Calculated properties

At the PBEsol level, a two-dimensional crystal of WVS2Te2 shows a density of electronic states g(E) within roughly 0.2 eV on either side of the Fermi level of 0.613 states/eV per atom, a degree of spin polarisation around EF of -16.54 % and a largest single-site spin moment (m_max) of 0.173 Bohr magnetons.